Computed values

BaCoSi [P4/nmm]
functional: r2SCAN+rVV10
relative change in magnetic moment per unit volumetric strain, (dM/M)/(dV/V): -2.35
incompressibility K: 28.7 GPa